Calculated properties

When the point defect Ti_{Ta} in ordered Ta0.4Nb0.6Ru [#10] (substituted fraction x = 1/6) is calculated with GGA-PBEsol, the average DOS within approximately ±0.4 eV of the Fermi level is 0.633 states/eV per atom.
We ran r²SCAN on TiTa2Fe3 [P4/mmm] (remark: doubtful) and found that its average DOS within approximately ±0.4 eV of the Fermi level is 0.664 states/eV per atom, its spin polarisation near the Fermi level is 38.99 % and its largest on-site spin moment is 1.508 Bohr magnetons.